Simulation summary

r²SCAN gives Heusler TmAg2In (remark: 4f moments left out) a total magnetic moment per atom of 0.0 μB/atom. r²SCAN+rVV10 predicts that the rubidium gold chloride Rb3Au2Cl (No. 63) has a volume of 34 Å^3/atom. r²SCAN predicts that Sc2GaAl intermetallic (No. 225) has a formation energy per atom of -0.5 eV atom⁻¹. r²SCAN predicts that the manganese bismuth arsenide Mn2BiAs (No. 187) has a volume of 21 Å^3/atom. HSE06 predicts that the thallium lanthanum hafnium sulfide TlLaHf2S6 (No. 11) has a calculated direct band gap of 1.33 eV. r²SCAN gives the sodium tungsten molybdenum sulfide Na2W3Mo3S6 (No. 174) a formation energy per atom of -0.7 eV atom⁻¹. As measured, BaCO3 (witherite, Pnma) has a formation enthalpy of -2.5212 eV/atom (298 K). r²SCAN+rVV10 gives post-aragonite BaCO3 a formation energy per atom of -2.5 eV atom⁻¹. PBE predicts that the hafnium iridium silicide Hf3Ir2Si3 (No. 63) has a volume of 16 Å^3/atom. r²SCAN gives the nickel cobalt silicide Ni2CoSi (No. 216) a crystal density of 7.98 g/cm^3, a signed distance to the hull of all other phases (positive above) of 117 meV atom⁻¹, a cohesive energy of 4.96 eV atom⁻¹ and a total DOS at the Fermi energy of 1.12 per eV per atom. r²SCAN predicts that GeSi2O6 (No. 43) has a total magnetic moment per atom of 0.0 μB/atom. r²SCAN gives ZnSO4 (No. 152) a total magnetic moment per atom of 0.0 μB/atom. r²SCAN gives the manganese silver oxide MnAg9O2 (No. 164) a volume of 16 Å^3/atom.